First-principles data

1. rhombohedral CaPtGe2 (R-3m): MACE-MPA-0 (machine-learned potential) frequency of the lowest Γ-point optical mode (negative values denote imaginary frequencies) 82.85 1/cm
2. monoclinic PbH4 (C2/c), under 1 GPa: HSE06+D3 maximum distance from Pb to its first-shell neighbors 1.750 Å, volumetric strain -16.07 %
3. hexagonal ScCr2B6 (P6/mmm): DFT (r2SCAN) near-Fermi-level density of states (DOS, window half-width ≈ 0.4 eV) 0.365 states/eV per atom, spin polarization near the Fermi level 53.15 %, VRH shear modulus G 202.9 GPa, VRH-averaged elastic modulus E 461.6 GPa, C11 565.7 GPa, C12 83.10 GPa
4. rhombohedral MnNbO3 (R-3c): PET-OMat-S (machine-learned potential) cell volume per atom 12.1 Å³ per atom
5. InTa3Bi5 (P6/mmm): WC (remark: doubtful) near-Fermi-level density of states (DOS, window half-width ≈ 0.2 eV) 0.541 states/eV per atom
6. Sc4In3N7 (I4/mmm): DFT-LDA me* 0.29 m_e
7. monoclinic GdC2 (C2/m): hybrid DFT (HSE06) frequency of the lowest Γ-point optical mode (negative values denote imaginary frequencies) 109.2 1/cm
8. monoclinic Ba5BiSbO2 (Cm): DFT (r2SCAN) formation energy per atom -1.91 eV per atom
9. rock-salt CdO: rev-vdW-DF2 bulk elastic modulus 132 GPa; vs experimental value: bulk modulus = 140 GPa
10. monoclinic C4H8N2O4 (C2/m), under 6 GPa: HSE06+D3 maximum distance from N to its first-shell neighbors 1.029 Å, volumetric strain -16.09 %
11. tetragonal CaBaTi2O6 (P4mm): DFT-LDA (remark: doubtful: it includes the strain energy of another functional's geometry) formation energy per atom -3.49 eV per atom
12. rhombohedral BaAg2Si (R3m), cell parameters taken from BaCu2Si: vdW-DF2 near-Fermi-level density of states (DOS, window half-width ≈ 0.2 eV) 0.587 states/eV per atom, Fermi-surface average of vF 4.884 10⁵ m/s
13. CdCrRh2 (P4/mmm): AM05 cell volume per atom 14.1 Å³ per atom
14. trigonal YScAu2Pb2 (P3m1): hybrid DFT (HSE06) computed band gap Eg 0.00 eV
15. orthorhombic Au2Ag6Bi (Immm): PET-OMAD-S (machine-learned potential) frequency of the lowest Γ-point optical mode (negative values denote imaginary frequencies) 44.96 1/cm
16. Au2AsSe (R-3m), on the lattice of Au2SbSe: HSE12s near-Fermi-level density of states (DOS, window half-width ≈ 0.2 eV) 0.403 states/eV per atom, Fermi-surface average of vF 7.769 10⁵ m/s
17. trigonal VTi2Si3C6 (P3m1): OFR2 reflectivity at 589 nm 40.20 %, optical constant n at 589 nm 4.144, imaginary part of the refractive index at 589 nm 1.122, optical constant n at 193 nm 1.972, imaginary part of the refractive index at 193 nm 1.712
18. tetragonal Fe3CoNi12 (P4/mmm): PET-OMat-S (machine-learned potential) cell volume per atom 11.0 Å³ per atom
19. orthorhombic MgVO3 (Cmcm), +1.6% equibiaxial strain in (100): DFT (PBEsol) (remark: doubtful) me* 2.19 m_e
20. monoclinic Cs3NaO8 (C2/m): DFT (r2SCAN) θD from the mean sound velocity 156.6 K
21. Sc3CoPt2 (P4/mmm), at 8 GPa: DFT (r2SCAN) near-Fermi-level density of states (DOS, window half-width ≈ 0.2 eV) 0.379 states/eV per atom, spin polarization near the Fermi level 28.19 %
22. trigonal Fe3Co4Ni3 (P3m1): DFT (r2SCAN) formation energy per atom 0.03 eV per atom
23. monoclinic NbP2 (C2/m), +1% equibiaxial strain in (001): optB88-vdW energy relative to the unstrained structure 2.871 meV per atom, average of the two in-plane principal stresses (tension taken as positive) 2.846 GPa
24. orthorhombic NaLi2Ba3SbBi2 (Amm2): DFT (PBEsol) a 5.009 Å, b-axis length 14.10 Å, c-axis lattice parameter 8.416 Å, crystallographic density Dx 5.525 g/cc, avg. NN distance rNN 3.255 Å